Computed values

With r²SCAN, we obtain for an O atom (bonded to 3 Ga; 3.75 Å from the defect) at an O vacancy (charge +2; the missing O was bonded to 4 Ga; nearest metals Ga at 2.0 Å, Ga at 2.1 Å, Ga at 2.3 Å, Ga at 2.4 Å and Ga at 3.6 Å) in non-crystalline Ga-Zn oxide of metal composition Ga:Zn = 5:1 (remark: such values missed their lab check; a learned potential made the glass) a quadrupole coupling C_Q of ¹⁷O of 5.22 MHz and a field-gradient asymmetry η of 0.71.

With r²SCAN with semicore states, we obtain for an O atom (bonded to 2 In and 2 Ga at 2.04 to 2.19 Å) in non-crystalline In-Ga oxide of metal composition In:Ga = 2:1 (defect-free, melt-quenched sample 6) (remark: such values missed their lab check; a learned potential made the glass) a quadrupole coupling C_Q of ¹⁷O of 1.53 MHz.